First-principles data

With DFT (LDA), we obtain for Ge incorporated on the As sublattice (GeAs) in Ga$_{2}$CuAsSe$_{2}$ [I$\bar{4}$m2] (sublattice concentration 1/9) a substitutional energy of 0.76 eV.
With DFT-HSE06, we obtain for Te incorporated on the W sublattice (TeW) in cubic WO$_{3}$ (sublattice concentration 1/8) a theoretical largest energy gap near the Fermi level of 1.676 eV and a theoretical gap between the highest occupied and lowest unoccupied levels of 1.676 eV. In the lab, undoped WO3 (phase not stated) shows a band gap of 2.8 eV (indirect, approximate).
With PBEsol+DMFT, we obtain for Nb incorporated on the Ag sublattice (NbAg) in AlAgS$_{2}$ [P3m1] (sublattice concentration 1/9) a max. long-lived d moment (PM state) of 2.909 μB and a largest instantaneous d-electron local moment of 3.154 μB.
Calculations on Sb incorporated on the Cu sublattice (SbCu) in Cu$_{4}$Tl$_{3}$NaTe$_{2}$O$_{12}$ [C2/m] (sublattice concentration 1/8) with DFT-r2SCAN (remark: not the ground state) yield a total spin magnetic moment of the cell of 6 μB and a largest local magnetic moment (spin contribution) of 0.619 μB.
With r²SCAN+rVV10, we obtain for Hf incorporated on the Sb sublattice (HfSb) in SbFeO$_{2}$F$_{2}$ [C2/c] (sublattice concentration 1/6) (remark: doubtful: it includes the strain energy of another functional's geometry) a substitutional energy of -4.73 eV.
Calculations on SrScPt2Zn [I-4m2] with HSE12s yield a density of states within about 0.2 eV of the Fermi energy of 0.420 states/eV per atom.
Calculations on zircon VLuO$_{4}$ with TPSS yield an E$_{f}$ of -3.00 eV per atom.
Calculations on a neutral Pb monovacancy (VPb) (site 6 of 6) in Pb$_{6}$S$_{2}$Se$_{3}$Te [P3m1] (36-site supercell, all Δμ = 0 relative to the elemental phases) with PET-MAD-S 1.6 (machine-learned potential) yield an energy of formation of 1.30 eV.
With HSE06+D3(BJ), we obtain for ordered CrTeBr$_{0.5}$I$_{0.5}$ [Pmm2] a total magnetic moment per atom of 1.00 μ_B/atom.
With SOGGA, we obtain for Mg substituting for Ag (4-fold site) in Sr2Ag3InBi4 [C222] (1 in 9) a density of states within about 0.4 eV of the Fermi energy of 0.320 states/eV per atom.
With DFT-PBEsol, we obtain for the (110) face of Au$_{3}$Y$_{2}$Ca [P4/mmm] (slab thickness = 10.1 Å) a density of states within about 0.2 eV of the Fermi energy of 0.683 states/eV per atom.
With DFT-PBEsol, we obtain for a neutral I monovacancy (VI) in ordered Mg$_{0.5}$Hg$_{0.5}$I [P6$_{3}$/mmc] (calculated in a cell of 32 atoms) (remark: doubtful: the moment doesn't fit the electron count, so bands are partly filled on this k-mesh) a total spin magnetic moment of the cell of 0.778 μB and a largest local magnetic moment (spin contribution) of 0.061 μB.
With TASK, we obtain for neutral antisite Mo on the Ni sublattice (MoNi) in MoNiF$_{6}$ [R$\bar{3}$] (calculated in a cell of 32 atoms) a total spin magnetic moment of the cell of 0.000 μB and a largest local magnetic moment (spin contribution) of 2.661 μB.
With HISS, we obtain for Pd$_{2}$GdSi [Pnma] a total magnetic moment per atom of 1.79 μ_B/atom.
Calculations on the (100) surface of Cs2PbCl2Br2 [I4/mmm] (5.6 Å film) with PET-OMAD-S (machine-learned potential) yield an E$_{surf}$ of 0.09 J/m².
With HSE06+D3(BJ), we obtain for Zr3S2Te4 [P3m1] a single-crystal elastic constant C33 of 62.63 GPa, a single-crystal elastic constant C44 of 21.82 GPa and a ν$_{H}$ of 0.203.